SrPd7Sb2P2 (space group C2/m)
functional: r2SCAN
volume: 18.9 Å³/atom

CuMgO2 (space group P21/m)
functional: r2SCAN
volume: 9.9 Å³/atom